Computed values

formula; space group; system; method; calculated band gap [eV]; experiment
MoWSiGe3; Amm2; 1 + 1 superlattice; M06-SX; 0.00; -
trigonal CrMoAs4; P-3m1, no. 164; (2,2) superlattice; sX-LDA; 0.00; -
Mg4Ta2Pd3Pt3; P4/mmm; 1 + 1 superlattice; LDA; 0.00; -
monoclinic AgGa3AsPSe2; Pm, no. 6; (2,2) superlattice; ωB97X; 5.64; -
orthorhombic Rb2Pt3S4; Fmmm, no. 69; -; MS2; 1.67; -
CrSCl; -; 2D sheet, 2L, parallel orientation, Cl eclipsing Cl; HISS; 2.81; -
AgCuGa2Se2Te2; C2; -; HSE06; 1.22; -
HfInN2; P4/nmm; 2 + 2 superlattice; HSE06; 0.00; -
epsilon carbide (Fe3C); -; -; PBEsol; 0.00; Fe3C (Pnma): band gap 0 eV (a metal, no gap)
tetragonal HfTiGe; P4/nmm, no. 129; -; r²SCAN; 0.00; -
orthorhombic CuHg2GaSe2S2; Fmm2, no. 42; (1,1) superlattice; PBEsol; 0.00; -
Na2RhSbSe4; P21/m; 2 + 2 superlattice; M06-SX; 1.04; -
cubic Co2NiAl; Fm-3m, no. 225; -; TM; 0.00; -
rhombohedral CdCN2; R-3m, no. 166; -; BEEF-vdW; 2.34; -
tetragonal Zn2Cd2SSeTe2; P-4, no. 81; (2,2) superlattice; r²SCAN; 1.44; -
tetragonal Tb2CuInC; P4/mmm, no. 123; -; MVS; 0.00; -